Computed values

| formula | system | functional | remark | result |
|---|---|---|---|---|
| TiN(111), with a full layer of O in the places of the next N, and H on one O in three, carrying the product of O-H* + Ru(acac)2(CO)2 → O-Ru(acac)(CO)2* + Hacac | reaction Ru(acac)(CO)2* + H2 → RuH(CO)2* + Hacac, 1.62 nm² periodic slab, gas held at 10 Pa | transition-state theory on r2SCAN+rVV10 | not checked against measurements; the precursor's own reaction is doubtful | Arrhenius Ea of the reaction from the adsorbed state at 250 °C 1.14 eV; lg(A/s⁻¹) for the forward reaction of the adsorbed reactant, T = 250 °C 10.2; log10 k_fwd (k_fwd in s⁻¹, adsorbed reactant) at 250 °C -0.8; log10 of the backward rate constant (s⁻¹) at 250 °C 8.6; log10 γ (γ = reaction probability per collision) at 250 °C -13.7 |
| clean tungsten (110) surface | reaction C4H10N* + H2O → BuNH2 + OH* at a full inhibitor layer of butylamine (bound by BuNH2 → C4H10N* + ½ H2; 6.1 per nm²), 1.48 nm² periodic slab, gas held at 10 Pa | transition-state theory on r2SCAN+rVV10 | this method missed its lab check on layers' densities and losses | Arrhenius Ea of the reaction from the adsorbed state at 250 °C 0.56 eV; lg(A/s⁻¹) for the forward reaction of the adsorbed reactant, T = 250 °C 9.7; log10 k_fwd (k_fwd in s⁻¹, adsorbed reactant) at 250 °C 4.3; log10 γ (γ = reaction probability per collision) at 250 °C -8.4 |
| clean copper (111) surface | reaction Mn(iPr-amd)2 → C16H33MnN4* + H* (by C-H scission; Mn(iPr-amd)2 = bis(N,N'-diisopropylacetamidinato)manganese), 1.48 nm² periodic slab, gas held at 10 Pa | transition-state theory on r2SCAN+rVV10 | this method missed its lab check on sticking probabilities; crowded by its periodic images; the adsorbed molecule has a nearly broken bond; with estimated vibrations | Arrhenius Ea of the reaction from the adsorbed state at 250 °C 1.01 eV; lg(A/s⁻¹) for the forward reaction of the adsorbed reactant, T = 250 °C 15.1; log10 k_fwd (k_fwd in s⁻¹, adsorbed reactant) at 250 °C 5.4 |
| bare Ru(0001) | reaction Ir(acac)3 → C15H20IrO6* + H* (by C-H scission; Ir(acac)3 = tris(acetylacetonato)iridium), 1.57 nm² cell, gas at 10 Pa | transition-state theory on optB88-vdW//r2SCAN+rVV10 | r2SCAN+rVV10 missed its lab check on sticking probabilities; crowded by its periodic images; the adsorbed molecule has a nearly broken bond | Arrhenius Ea of the reaction from the adsorbed state at 250 °C 1.00 eV; log10 k_fwd (k_fwd in s⁻¹, adsorbed reactant) at 250 °C 3.6 |